Calculated properties

r²SCANh gives Na2NbO2(AsO4) [C2/c] a calculated band gap E_g of 4.78 eV. r²SCAN predicts that NiRh2Te2 [Ibam] has a modulus of elasticity in shear of 57 GPa and a Young's modulus of 151 GPa. r²SCAN gives BaLaPd2As2 [P-3m1] a volume per atom of 24.3 Å³ per atom. r²SCAN, for the best-conducting or the mean polarisation predicts that WPd12 [Im-3] (remark: above a zero of ε1 at 1.54 eV that is too damped to count) has an energy of the lowest-lying plasmon mode for the most conducting or the mean polarization of 9.47 eV. r²SCAN+rVV10 predicts that the (102) surface of Hg4TeSe2S [I-42m] has an E_surf of 0.30 J/m². BSE on r²SCAN predicts that Zn3BeS4 [I-42m] has a linear dichroism in S K-edge XAS of 0.01 Mb and a BSE core-exciton binding energy of the first S K-edge peak of -0.5 eV. r²SCAN+rVV10 predicts that Sr5Bi3 [P63/mcm] has a maximum local magnetic moment of 0.06 μB, a net magnetization of 0.04 T and a magnitude of the spin polarization at the Fermi level of 27 %. Boltzmann equation in r²SCAN gives AgMgGaSe3 [Cm] a fraction of the phonon thermal conductivity carried by interband tunneling at 300 K (r2SCAN BTE) of 5.41 %, a ratio of κ_L in the most conductive direction to that in the least conductive at 300 K (Boltzmann transport, r²SCAN) of 1.55, a lowest principal lattice thermal conductivity at 300 K from the phonon Boltzmann equation with r2SCAN force constants of 1.47 W m⁻¹ K⁻¹, a r2SCAN BTE mode-averaged phonon linewidth normalized by frequency at 300 K of 3.32 % and an average lattice thermal conductivity at 300 K (r2SCAN) of 1.8 W m⁻¹ K⁻¹. r²SCAN predicts that NaYW2O8 [I-4] has a calculated minimum direct energy gap of 4.37 eV. r²SCAN gives Li3BaSn2 [C2/m] a net magnetic moment μ of 0.00 Bohr magnetons per atom. r²SCAN+U+rVV10 predicts that BaCo(PO4)F [P212121] has a heat of formation of -2.79 eV/atom. HSE gives barium metatantalate [P-31m] an electronic dielectric constant of 3.50, a frequency of the lowest Γ-point optical mode of 34 cm-1 and a highest phonon frequency at Γ with the non-analytical term correction of 786 cm-1. perturbation theory (r²SCAN) gives PbSc2Te4 [C2/m] an ε_∞ (AMSET input) of 11.7. Boltzmann equation in PET-MAD, on a structure that the potential relaxed and DFT didn't predicts that lutetium hafnate [C2/m] (temperature: 300) has an average fractional linewidth Γ/ω at T = 300 K from the phonon BTE with an ML potential of 8.48 %. r²SCAN+U gives Dy2NiMnO6 double perovskite a heat of formation of -2.90 eV/atom. Boltzmann equation in r²SCAN gives LiY2TlO [P4/mmm] (remark: without scattering by electrons; metallic, and in good metals electrons carry most of the heat; the lattice part leaves out scattering by electrons, so may be too high) a maximum-to-minimum directional phonon thermal conductivity ratio at 300 K from the r²SCAN functional of 1.69, a minimum over directions of the r2SCAN lattice thermal conductivity (LTC) at 300 K of 4.28 W m⁻¹ K⁻¹ and a directionally averaged lattice thermal conductivity κ_L at 300 K from the r2SCAN phonon BTE of 6.23 W m⁻¹ K⁻¹.